Simulation summary

According to r²SCAN+rVV10, Li3B2Cl9 (space group P-1) has a magnetization M of 0.00 μB/atom.
At the r²SCAN level, MgRu₂Sb (space group Fm3̄m, #225) shows a magnetization M of 0.00 μB/atom.
According to r²SCAN, BaNd2CuO5 (space group P4/mbm) (remark: 4f levels left out) has a calculated bandgap of 1.54 eV.
At the HSEsol level, FrTaCl₆ (space group F4̄3m, #216) shows a calculated minimum direct band gap of 4.10 eV, a calculated band gap with SOC of 4.04 eV, a crystal density of 3.60 g/cm3 and an E_hull (compound itself excluded from the hull) of -80 meV/atom.
At the r²SCAN+rVV10 level, BiI (space group P21/m) shows a magnetization M of 0.00 μB/atom.
According to r²SCAN+U, MnCr2O5 (space group C2/c) has a volume per atom of 9.8 Å³ per atom.
At the r²SCAN+U level, RbPdCrF6 (space group Amm2) shows a volume per atom of 16.0 Å³ per atom.
According to GGA-PBE, SmRh₃ (space group R3̄m, #166) has a bulk modulus of 160 GPa.